Q: What does r²SCAN+rVV10 give for the (112) surface of Ta2WAu2 [I4/mmm]?
A: The E_vac − EF is 4.4 eV.

Task: estimate the r²SCAN result for NiPd₃Si₄ (102̄) [P2₁/m] (no spin).
Answer: E_vac − EF 4.8 eV